With vdW-DF-cx, we obtain for a free-standing 2D crystal of GaSe (2L, parallel, top-layer Se over bottom-layer Ga) an E$_{vac}$ − E$_{CBM}$ of 3.95 eV. Calculations on a free-standing 2D crystal of Bi$_{2}$Te$_{3}$ (bilayer, 180° twist, Te on top of Bi) with RPBE+D3 (remark: doubtful) yield an E$_{vac}$ − E$_{CBM}$ of 4.23 eV.